Simulation summary

When the etch step (*Si)(*SiH)2SiH + HCl(g) → (*SiH)2SiHCl + *SiH (HCl breaking the Si-Si back bond) on H-Si(110) surface with each top Si atom singly terminated (1.25 nm² cell) is calculated with rev-vdW-DF2//r²SCAN+rVV10 (remark: not checked against measurements), the adsorption energy E_ads before reaction (negative = exothermic) is -0.15 eV and the ΔE_rxn from isolated reactants to product is -0.39 eV. We ran RPBE//r²SCAN+rVV10 on the etch step (*O)2SiF2 + FNO(g) → (*O)SiF3 + *ONO (FNO breaking the Si-O back bond; once the site has reacted with 1 HF) on amorphous SiO₂ with a surface OH concentration of 4.1 × 10¹⁴ cm⁻² (at the Si that starts bonded to F at 1.57, F at 1.58, O at 1.60 and O at 1.61 Å, whose 1.61 Å bond breaks, 1.45 nm² cell) (remark: not checked against measurements; one patch of a glass that a learned potential made; one site of one small amorphous model; the surface is metastable, as it has a lower form) and found that its adsorption energy E_ads before reaction (negative = exothermic) is -0.14 eV, its ΔE_rxn from isolated reactants to product is -0.12 eV and its relative energy of the product at the best site found (separated reactants as zero) is -0.08 eV.